1. Zr$_{2}$Ga (space group I4/mcm): r²SCAN mean density of states in a window of roughly ±0.2 eV centred on E$_{F}$ 0.919 states/eV per atom